* Zn7Pt3Pd (No. 63): r2SCAN meta-GGA interband ε2 (3 eV) 9.1, interband ε2 (5 eV) 7.7
* Zr6MnRu5 (Immm): r2SCAN meta-GGA interband ε2 (0.5 eV) 22, interband ε2 (0.75 eV) 15, interband ε2 (1 eV) 20, interband ε2 (1.25 eV) 22, interband ε2 (1.5 eV) 23, interband ε2 (2 eV) 27
* Ir2Mg2SrB (No. 123): r2SCAN meta-GGA interband ε2 (0.5 eV) 15, interband ε2 (0.75 eV) 13, interband ε2 (1 eV) 14, interband ε2 (1.25 eV) 14, interband ε2 (1.5 eV) 9.0, interband ε2 (2 eV) 9.4
* Ga2Cu4Sr (No. 140): r2SCAN meta-GGA interband ε2 (3 eV) 12, interband ε2 (5 eV) 5.3
* PuSe2 (No. 129): r2SCAN meta-GGA interband ε2 (0.5 eV) 23, interband ε2 (0.75 eV) 11, interband ε2 (1 eV) 11, interband ε2 (1.25 eV) 10, interband ε2 (1.5 eV) 8.3, interband ε2 (2 eV) 4.6
* SnTaRu2 (No. 139): r2SCAN meta-GGA interband ε2 (0.5 eV) 14, interband ε2 (0.75 eV) 15, interband ε2 (1 eV) 12, interband ε2 (1.25 eV) 9.3, interband ε2 (1.5 eV) 6.1, interband ε2 (2 eV) 11
* Y8As3NSe4 (No. 166): r2SCAN meta-GGA interband ε2 (3 eV) 4.6, interband ε2 (5 eV) 8.2
* MnFeCoSi (F-43m): r2SCAN meta-GGA interband ε2 (0.5 eV) 42, interband ε2 (0.75 eV) 51, interband ε2 (1 eV) 22, interband ε2 (1.25 eV) 21, interband ε2 (1.5 eV) 21, interband ε2 (2 eV) 16
* Nb2HfMgN4 (No. 10): r2SCAN meta-GGA interband ε2 (3 eV) 8.5, interband ε2 (5 eV) 4.1
* Zn4Zr3Mg (No. 139): r2SCAN meta-GGA interband ε2 (0.5 eV) 53, interband ε2 (0.75 eV) 36, interband ε2 (1 eV) 28, interband ε2 (1.25 eV) 28, interband ε2 (1.5 eV) 24, interband ε2 (2 eV) 22
* Co4Ni4Rh (I4/mmm): r2SCAN meta-GGA interband ε2 (3 eV) 15, interband ε2 (5 eV) 4.8
* Hf3S4 (No. 65): r2SCAN meta-GGA interband ε2 (0.5 eV) 12, interband ε2 (0.75 eV) 11, interband ε2 (1 eV) 21, interband ε2 (1.25 eV) 34, interband ε2 (1.5 eV) 14, interband ε2 (2 eV) 5.9